First-principles data

crystal & symmetry & case & theory & Cr local moment for q = 0 (PAW sphere) [μ_B] & Cr local moment for q = -1 (PAW sphere) [μ_B] \\
\hline
ordered Mg$_{0.75}$Cd$_{0.25}$Te & P$\bar{4}$3m & chromium-for-magnesium substitution, atomically ordered alloy & r²SCAN+rVV10 & 3.44 & 3.78 \\